1. FrCu3O2 in P-3m1: r²SCAN shifted to the HSE06 gap ordinary refractive index at 589 nm 2.32, refractive index n_c at 589 nm 1.90
2. C10H18N4O3 in Cmcm: r²SCAN+rVV10 shifted to the HSE06 gap a-axis refractive index at 589 nm 1.91, refractive index n_b at 589 nm 1.54, refractive index n_c at 589 nm 1.86
3. Rb2Ce2NpS6 in C2/m: r²SCAN+rVV10 shifted to the HSE06 gap refractive index at 589 nm normal to the ab plane 1.96, a-axis refractive index at 589 nm 2.49, refractive index n_b at 589 nm 2.49
4. Cs4OBrF in P2_1/m: r²SCAN+rVV10 shifted to the HSE06 gap refractive index at 589 nm at 32° to the c axis 1.75, refractive index n_b at 589 nm 1.77, refractive index at 589 nm in a direction 40° from the a axis 1.82
5. CuBe2GaTe4 in I-42m: r²SCAN+rVV10 shifted to the HSE06 gap ordinary refractive index at 589 nm 3.20, refractive index n_c at 589 nm 3.16
6. PmYNb2O8 in I-4: r²SCAN shifted to the HSE06 gap ordinary refractive index at 589 nm 2.14, refractive index n_c at 589 nm 2.06
7. NaHg2O2Cl in P6_222: r²SCAN shifted to the HSE06 gap ordinary refractive index at 589 nm 2.06, refractive index n_c at 589 nm 1.90
8. CsNa2Tl3Cl6 in C2/m: r²SCAN+rVV10 shifted to the HSE06 gap refractive index at 589 nm in a direction 47° from the a axis 1.89, refractive index n_b at 589 nm 1.90, refractive index at 589 nm at 36° to the c axis 1.91